amorphous InGaZnO4 of low density (5.53 g/cm³), Ga atom (neighbours O at 1.82, 1.82, 1.85 and 1.91 Å; nearest metal In at 2.99 Å; 2.52 Å from the defect) at interstitial H (charge +1; as a hydroxyl; nearest metals Zn at 2.4 Å, Ga at 2.5 Å, Ga at 2.5 Å, In at 2.6 Å and In at 3.0 Å); LAK on r²SCAN geometries (remark: such values missed their lab check; a learned potential made the glass; the sign means little, as η is near 1); ⁷¹Ga quadrupolar coupling constant C_Q 19.5 MHz; electric field gradient asymmetry parameter 0.89
amorphous-phase Ga$_{2}$O$_{3}$, Ga atom (bonded to 5 O at 1.88 to 2.06 Å), melt-quench model no. 4, without defects; r²SCAN with semicore states (remark: such values missed their lab check; a learned potential made the glass); ⁷¹Ga quadrupolar coupling constant C_Q 18.9 MHz